First-principles data

With PBEsol, we obtain for the band of the scissor of NH2 bonded to Si (one mode per cell) at the reacting site after the step N-H* + SiH3(NiPr2) → N-SiH3* + HNiPr2 on β-Si3N4(0001) covered with NH2 (6.0 nm⁻²) and NH (6.0 nm⁻²) (cell area 1.5 nm²) (remark: such values missed their lab check in r2SCAN+rVV10; the product may have lower forms) a wave number (harmonic) of 1441 cm⁻¹. Calculations on a stack of SiO2 on Si(001) (model 3) (heterointerface 1) with HISS (remark: one small model of the interface; the same calculation in HSE06 missed its lab check) yield a VBO, Si relative to a-SiO2, Ev(Si) − Ev(a-SiO2) of 3.93 eV and a ΔEC = EC(a-SiO2) − EC(Si) of 3.21 eV. Calculations on cyclo[C(C(CH2)2)CHCHC(CH3)CHCH](ads) on Ru(10-15) with r2SCAN+rVV10//rev-vdW-DF2 (remark: the same calculation in rev-vdW-DF2 missed its lab check) yield an energy of formation from CH4(g) and H2(g) of 7.06 eV. Calculations on a Ga atom (bonded to 5 O; 3.43 Å from the defect) at interstitial H (charge +1; as a hydroxyl; nearest metals Ga at 2.4 Å, Ga at 2.6 Å, Ga at 2.6 Å, Ga at 3.1 Å and Ga at 3.4 Å) in amorphous-phase Ga2O3 with r2SCAN (remark: such values missed their lab check; a learned potential made the glass; includes a lasting rearrangement of the glass) yield a quadrupole interaction constant C_Q of the ⁷¹Ga nucleus of -13.5 MHz and a quadrupole asymmetry parameter η of 0.70. Calculations on an O atom (bonded to 3 In and 1 Zn; 3.51 Å from the defect) at interstitial H (charge +1; as a hydroxyl; nearest metals Zn at 2.2 Å, Zn at 2.3 Å, In at 2.7 Å, In at 2.7 Å and In at 2.8 Å) in amorphous In-Ga-Zn-O (In:Ga:Zn = 4:1:1) with HSE06 on r2SCAN geometries (remark: such values missed their lab check; a learned potential made the glass; includes a lasting rearrangement of the glass) yield a C_Q(¹⁷O) of 2.61 MHz. Calculations on the oxidative addition reaction RhCl(CO) + SiH4 → RhH(SiH3)Cl(CO) in the gas phase with PBE0-D3(BJ)//ωB97X-D3(BJ) (remark: the same calculation in ωB97M-V missed its lab check on activation energies) yield a ΔH‡(298 K) relative to separated reactants on the triplet surface of 46.9 kJ mol⁻¹. Calculations on NF3 on a Ge(100)-(2×1) slab whose dimer atoms each carry one H (adsorbed without dissociation, 0.78/nm²) with RPBE-D3//r2SCAN+rVV10 (remark: not checked against measurements; at best metastable, as a reacted form is lower in r2SCAN+rVV10) yield an adsorption energy E_ads (negative = exothermic) of -0.08 eV. With r2SCAN+rVV10, we obtain for cubic rocksalt (B1) ZnO with 50% cadmium substitution on the cation sublattice (zero stress, one Zn24Cd24O48 special quasirandom structure (SQS)) (remark: an electronic state is unsure) an effective number of nearest neighbors of Zn of 5.4, a mean bond length of zinc atoms of 2.133 Å, an effective number of nearest neighbors of Cd of 5.8, a mean bond length of cadmium atoms of 2.307 Å, an effective number of nearest neighbors of O of 5.4 and a mean bond length of oxygen atoms of 2.205 Å. Calculations on wurtzite Al0.67Sc0.33N with Ca on 2.08% of the cation sites and Ti on 2.08% of the cation sites (stress-free, one quasi-random Al30Sc16TiCaN48 cell) with r2SCAN (remark: not checked against measurements) yield a lattice constant a of 3.285 Å and a lattice constant c of 5.013 Å. With ωB97X-D3(BJ), we obtain for gaseous Sr(O2CH)2⁺ (doublet, rearranged, cation of: bis(formato)strontium) a vibrational zero-point energy of 1.200 eV. With PBEsol, we obtain for a pseudomorphic Ag film on Hf(0001) (remark: the same calculation in r2SCAN+rVV10 missed its lab check on wetting) a film growth energy per atom for ML 1 with unstrained bulk metal as the reference (negative sign = wetting) of -0.42 eV, a layer-resolved formation energy per atom, ML 2, relative to unstrained bulk metal of 0.16 eV, a layer-resolved formation energy per atom, ML 3, relative to unstrained bulk metal of 0.20 eV, an areal energy cost of depositing the first monolayer from the bulk metal (negative if favorable) of -0.78 J/m^2, an Eb per atom at 1 ML vs. free atoms (positive = bound) of 3.51 eV and a subsurface burial energy of the first monolayer, per atom (negative if burial is favored) of 0.88 eV. Calculations on the reaction [C5H9N2]* + RuO4 → [C5H9N2]O2RuO2* at a full inhibitor layer of 1,3-dimethylimidazol-2-ylidene (bound by IMe + H* → C5H9N2*; 0.7 per nm²) on methyl-functionalized amorphous SiO2 (model of SiOCH) with 2.8 Si-CH3/nm² and 1.4 OH/nm² (A = 1.45 nm², P = 10 Pa) with transition-state theory on r2SCAN+rVV10 (remark: not checked against measurements; a product has no bond to the surface, and might desorb; an unconfirmed saddle; one patch of a glass that a learned potential made; the product can fall back, so it assumes a further step that takes 1 s; the slab may have a lower form; with estimated vibrations) yield a log10 of the net turnover frequency in s⁻¹ at 150 °C, neglecting competing reactions of -3.0, a log10 of the net turnover frequency in s⁻¹ at 250 °C, neglecting competing reactions of -3.0 and a log10 of the net turnover frequency in s⁻¹ at 350 °C, neglecting competing reactions of -4.5.